Computed values

DD-RSH-CAM gives MgAlBF8 in Cm, No. 8 a computed band gap of 15.04 eV. DFT (r2SCAN) gives Ag2CuSbSe4 in I-42m, No. 121 a volume of 25.8 Å³ per atom. hybrid DFT (HSE06) predicts that Y3Co2Pd in P4/mmm, No. 123 has a volume of 20.8 Å³ per atom. DFT (PBEsol) predicts that Zr8FeNi3 in P422, No. 89 has a volume of 17.7 Å³ per atom.